| crystal | space group | case | theory | remark | result |
|---|---|---|---|---|---|
| GaAl6P2As5 | R3m | neutral As vacancy (site 1 of 5), 42-atom cell | HSE06 | - | computed energy gap between occupied and unoccupied states 0.000 eV |
| InGaP2 | Cm | - | r2SCAN | - | a 13.28 angstrom; b lattice parameter 4.003 angstrom; c-axis length 6.974 angstrom; interaxial angle β in the conventional cell 99.82 deg |
| titanium tantalum gallium carbide Ti3TaGa2C2 | P3m1 | (11-20) surface, 7.6-Å-thick slab | r2SCAN | - | DOS within ~0.2 eV of EF 0.569 states/eV per atom |
| LiC2HO2 | P-1 | (110) surface, 8.9-Å-thick slab | LDA | - | EA 3.98 eV |
| Co2Al5 | P63/mmc | Pb substituting for Co (12-fold site), 1 in 8 | r2SCAN | - | a 7.820 angstrom; c-axis length 7.644 angstrom; average nearest-neighbor distance at the 12-coordinate dopant site 2.831 angstrom; atomic volume change ΔΩ/Ω0 7.126 % |
| niobium palladium silicide Nb2PdSi2 | P4/mbm | Hf_{Nb} center, 1 out of 12 | OFR2 | - | DOS within ~0.4 eV of EF 0.540 states/eV per atom |
| hafnium zirconium niobium nitride HfZrNb2N4 | P3m1 | - | HSE06 | - | DOS within ~0.4 eV of EF 0.183 states/eV per atom |
| Cr2Co5Ni | I4/mmm | - | r2SCAN | doubtful: the cells may be in different spin or electronic states, so their differences needn't come from the stated change | maximum local spin moment 2.429 Bohr magnetons; mixing enthalpy with respect to Pm-3m CrNi3 and Pm-3m CrCo3 7.621 meV atom⁻¹ |
| MgCdZnSe3 | P63mc | neutral H interstitial, 36-atom cell, from the pure elements | WC | doubtful: it includes the strain energy of another functional's geometry | formation enthalpy 1.87 eV |
| A15 Mo3Ge | - | Nb_{Ge} center, 12.5% Nb doping | HSE06 | - | DOS within ~0.4 eV of EF 0.436 states/eV per atom |
| Li6 P2 Se1 Te7 | Pm | - | PBEsol | - | volume 27.8 A^3/atom |
| Y2Au2Bi intermetallic | P4/mbm | - | r2SCAN | - | DOS within ~0.2 eV of EF 0.493 states/eV per atom |
| scandium indium selenide ScIn2Se4 | R-3m | - | r2SCAN | - | DOS within ~0.2 eV of EF 0.504 states/eV per atom |
| Al4 As1 Bi1 P2 | I-4 | - | B3PW91 | - | volume 23.6 A^3/atom |
| zirconium indium germanide Zr4InGe | P4/mcc | - | MS-PBEl | - | DOS within ~0.4 eV of EF 0.902 states/eV per atom |
| vanadium carbide V3C2 | R-3c | (0001) surface, 4.6-Å-thick slab | PBEsol | - | DOS within ~0.2 eV of EF 0.717 states/eV per atom |